Calculated properties

| compound | symmetry | case | functional | remark | result |
|---|---|---|---|---|---|
| amorphous 1:3:2 indium-gallium-zinc oxide | - | Zn atom (bonded to 4 O; 3.99 Å from the defect) at interstitial H (charge -1; as a hydroxyl; nearest metals Ga at 2.4 Å, Ga at 2.5 Å, Zn at 2.6 Å, Zn at 2.7 Å and In at 2.8 Å) | r²SCAN | such values missed their lab check; a learned potential made the glass; metals trap two of the electrons, and in HSE06 such forms are almost never as stable as charge +1 | quadrupole coupling C_Q of ⁶⁷Zn 23.5 MHz; field-gradient asymmetry η 0.47 |
| IGZO (InGaZnO4) | P2/m | zinc–oxygen divacancy (V_Zn–V_O), Ga and Zn ordered in rows, charge 0, on the O site with 2 Ga at 1.88 to 2.15 Å and 2 Zn at 1.97 Å, atom: O with 2 Ga at 1.88 to 1.95 Å and 2 Zn at 2.12 to 2.15 Å, 2.3 Å from the defect | PBEsol ΔSCF on r2SCAN geometries | such values missed their lab check | core-level O 1s binding-energy shift (relative to the same site in the perfect crystal) 0.82 eV; core-level O 1s binding-energy shift (relative to the mean over O's sites in the perfect crystal) 0.91 eV |
| polar orthorhombic (Pca21) Hf0.5Zr0.5O2 with Fe on 12.5% of the cation sites and compensating vacancies on 3.12% of the O sites | - | stress-free, one quasi-random Hf14Zr14Fe4O62 cell, single domain, axis 1 the long one and 3 along the polarization as counted from fluorite | GGA-PBEsol | not checked against measurements | piezoelectric constant d33 -1.9 pm/V; piezoelectric constant d31 -4.2 pm/V; piezoelectric constant d32 -3.2 pm/V; piezoelectric constant d15 -4.1 pm/V; piezoelectric constant d24 6.5 pm/V; piezoelectric constant d33,f of a clamped film (along c) -4.10 pm/V |
| gaseous Ge(CF3)⁻ | - | triplet, anion of: (trifluoromethyl)germanium | PBE0-D3(BJ)//ωB97X-D3(BJ) | the singlet is spin-contaminated, so the true gap is probably about twice this | electronic energy of the singlet relative to the triplet 0.25 eV |
| a-InZnO (In:Zn = 1:2) | - | O atom (bonded to 3 In and 1 Zn; 3.25 Å from the defect) at an O vacancy (charge +2; the missing O was bonded to 3 In and 1 Zn; nearest metals In at 2.3 Å, Zn at 2.5 Å, In at 2.7 Å, In at 3.2 Å and In at 3.3 Å) | LAK on r2SCAN geometries | such values missed their lab check; a learned potential made the glass | quadrupole coupling C_Q of ¹⁷O -1.39 MHz |
| 4H-silicon carbide | - | interstitial iron atom (Fe_i), total magnetic moment 2 μB for q = +2 and 3 μB for q = +1, metastable configuration at q = +2 | r2SCAN + one-dimensional multiphonon theory with HSE06 coupling | a lower electronic state was found; such values missed their lab check badly, and real capture can be far faster | direct multiphonon capture cross-section at 300 K (hole capture at charge +1) 1e-18 cm² |
| platinum dialuminide (PtAl2) | Fm-3m | carbon on the platinum site (C_Pt) | RPBE + defect scattering theory | not checked against measurements | residual resistivity in the dilute limit 13.0 μΩ cm per at.% |
| reaction Ir(MeCp)(chd)* → Ir(cyclo[CH2CHCHCHCHCH])(MeCp)* + H* on Ir(111) precovered with 5.0 O per nm² | - | 1.61 nm² cell, chd: 1,3-cyclohexadiene | harmonic transition-state theory on optB88-vdW//rev-vdW-DF2 | the same calculation in rev-vdW-DF2 missed its lab check on clean surfaces' barriers; any barrier to entering the layer is left out; may be too fast, as any rise to the separated fragments isn't counted | log10 of the reaction probability per collision from the gas (300 °C, if the layer doesn't block it) 0.0 |
| the gas-phase reaction Ir(EtCp)(CO)2 → Ir(EtCp)(CO) + CO | - | - | a collision-limit estimate on CCSD(T)//PBE0-D3(BJ) with Lindemann falloff | not checked against measurements; a ground state's spin is unsure; the products need a change of spin | log10 of an upper bound on the rate constant in s⁻¹ (300 °C, in 100 Pa of N2) -6.9 |
| clean W(110) | - | reaction [C5H4N]* + HfCl4 → Cl* + [C5H4N]HfCl3* at a full inhibitor layer of pyridine (bound by pyridine → C5H4N* + ½ H2; 4.7 per nm²), at a gas pressure of 10 Pa, in a 1.48 nm² simulation cell | transition-state theory on r2SCAN+rVV10 | not checked against measurements; a higher saddle may lie on the way; with estimated vibrations | log10 of the prefactor of the reaction from the adsorbed state in s⁻¹ (250 °C) 13.1 |
| gas-phase dissociative electron attachment e⁻ + RuMeCl2 → RuCl2 + CH3⁻ | - | - | CCSD(T)//ωB97X-D3(BJ) | not checked against measurements | thermochemical threshold energy at 0 K 1.86 eV |
| gas-phase reaction Fe(C6H6)(C4H6) → Fe(C4H6) + C6H6 | - | C4H6: butadiene | ωB97M(2)//PBE0-D3(BJ) | not checked against measurements; far from the other functionals | bond dissociation enthalpy at 298 K 462.6 kJ/mol |